Calculated properties

## alpha-gallium mononitride, Ce_Ga, charge +1
DFT (PBEsol) results
on-site force constant of Ce (softest direction): 15.2 eV/Å²
on-site force constant of Ce (intermediate direction): 18.3 eV/Å²
on-site force constant of Ce (stiffest direction): 18.3 eV/Å²

## DB_N + F (N back-bonded to 2 Ga and 1 Al) near the Al₂O₃/Al₀.₂₅Ga₀.₇₅N(0001) interface, 1.3 Å into the Al0.25Ga0.75N from interface 2, the N face, (000-1), of Al0.25Ga0.75N against Al2O3
hybrid DFT (HSE06) results
remark: one site in one model; the site was built around H, so may be tight; a lower structure may be missing; the passivant doesn't stay bonded at the defect; the defect moves or rebonds away from this site; not checked against measurements
binding energy (positive if bound) relative to interstitial F 5.1 Å into the Al0.25Ga0.75N (Fermi level at mid-gap of Al0.25Ga0.75N): 1.96 eV
binding energy (positive if bound) relative to interstitial F 5.1 Å into the Al0.25Ga0.75N (Fermi level at the CBM of Al0.25Ga0.75N): 1.78 eV

## zircon-type hafnium(IV) silicate, Ni_Hf, charge -1, spin 3/2, about Cs symmetry, nucleus: Ni with 6 O at 1.99 to 2.13 Å, part of the defect and with the most spin
PBEsol on HSE06 geometries results
remark: transition-metal guests' couplings missed their lab check; much of the isotropic part may be the PAW potential's error; the orbital term is left out, and may be large
isotropic ⁶¹Ni hyperfine coupling a: 52.0 MHz

## c-elemental silicon, Al_Si–Crᵢ, in its lowest form at each charge
DD-r²SCAN results
transition level above valence band (+1/0): 0.27 eV
pressure coefficient of the transition level's height above the valence band (+1/0): 1 meV/GPa
pressure coefficient of the transition level's depth below the conduction band (+1/0): -18 meV/GPa

## 2-atom Ru cluster on α-SiO₂(101) (cristobalite) with a surface Cl density of 4.9 nm⁻², lowest form found, unreacted with the surface
r²SCAN+rVV10 results
remark: this method missed its lab check; may include a change of the surface itself; rests on an intact structure that is metastable against reacting with the surface; the flat form may be barely stable, or a saddle; its magnetic state differs between methods
binding energy per atom against isolated adatoms (positive if bound): 0.88 eV
energy to detach one atom as an isolated adatom: 1.76 eV

## the reaction 13 Al(CH3CH(CH2)CH3)3(g) + 9 Cu(P(CH3)3)(acac)(g) → Cu9Al4(s) + 9 Al(CH3CH(CH2)CH3)2(acac)(g) + 21 CH3C(CH2)CH3(g) + 9 P(CH3)3(g) + 21/2 H2(g), acac: acetylacetonate
ωB97M(2) with measured sublimation enthalpies and rev-vdW-DF2's formation energy of the solid results
remark: the same calculation in ωB97M-V missed its lab check
reaction enthalpy at 298 K: -6.67 eV

## zinc-blende CdTe (F-43m), P on Te's site next to P on Te's site, charge +2, C1 symmetry, local vibrational mode: the highest of 7 found about its light atoms, shared by the defect's P and P
DFT (r2SCAN) results
harmonic wavenumber: 425 cm-1
harmonic wavenumber (64-site cell, one k-point): 427 cm-1

## a-GaZnO (Ga:Zn = 2:1), O atom (bonded to 3 Ga; to 4 Ga without the defect; 2.48 Å from the defect) at an O vacancy holding one H (charge +1; as H on metal; the missing O was bonded to 2 Ga and 1 Zn; nearest metals Ga at 1.6 Å, Zn at 1.9 Å, Ga at 2.1 Å, Zn at 3.4 Å and Zn at 3.7 Å)
LAK on r²SCAN geometries results
remark: such values missed their lab check; a learned potential made the glass
quadrupole coupling C_Q of ¹⁷O: 3.86 MHz